Calculated properties

When the neutral hydrogen interstitial in Ba₂GaTe₄ (space group P2₁/m, No. 11) (28-atom cell, chemical potentials of the pure elements) is calculated with HSE (remark: doubtful: it includes the strain energy of another functional's geometry), the formation energy is 1.08 eV. When tin at the arsenic position in AsCoO₄ (space group Imma, No. 74) (on 1 of 4 sublattice sites) is calculated with r²SCAN, the net spin moment of the cell is 1 μB and the largest spin moment on one atom is 0.173 μB.